DFT results

orthorhombic ZrPdIn2 intermetallic (space group #63), (001) slab, 3.5 Å slab
functional: PBEsol+DMFT
theoretical bandgap: 0.00 eV

ilmenite ZnSnO3, Ag replacing Sn, 1/8 substitution
functional: r²SCAN
net magnetic moment of the simulation cell (spin only): 1 μ_B
maximum site-projected spin moment: 0.375 μ_B

cubic Ba2PoMnO6 (space group #225), (110) slab, 11.6 Å slab
functional: HSE06
remark: not the ground state
maximum site-projected spin moment: 2.808 μ_B

tetragonal NbRuNiAl intermetallic (space group #119)
functional: PBEsol
lowest zone-center optical phonon frequency (negative if imaginary): 154.8 cm^-1

V2MoCr (space group P4/mmm), (110) surface, 8.4 Å film
functional: HSE06
remark: doubtful: it includes the strain energy of another functional's geometry
γ_surf: 3.04 J/m²

triclinic FePdNi3 intermetallic (space group #2)
functional: LDA
theoretical bandgap: 0.00 eV

tetragonal ScTiAl6 intermetallic (space group #123), Cd replacing Al (next to 8 Al, 2 Sc and 2 Ti), 1/24 substitution
functional: r²SCAN-L
density of states N(E) averaged over approximately EF ± 0.4 eV: 0.394 states/eV per atom

Ni (space group Fm-3m)
functional: PBEsol+DMFT
largest lasting magnetic moment of any d shell in the paramagnetic regime: 0.317 μ_B
largest equal-time local magnetic moment of any d shell: 1.039 μ_B

tetragonal CoPtCu2 intermetallic (space group #99), Ir replacing Pt, 1/8 substitution
functional: r²SCAN
ΔE_sub: 0.54 eV

monoclinic NiCu5Al4 intermetallic (space group #8), (010) slab, 8.1 Å slab
functional: PET-OMat-S (machine-learned potential)
γ_surf: 1.39 J/m²

YGa4Al (space group Pmma)
functional: HSE06
density of states N(E) averaged over approximately EF ± 0.4 eV: 0.302 states/eV per atom

cubic beryllium cadmium telluride BeCd3Te4 (space group #215), Ga replacing Cd, 1/12 substitution
functional: r²SCAN
remark: doubtful
ΔE_sub: 1.24 eV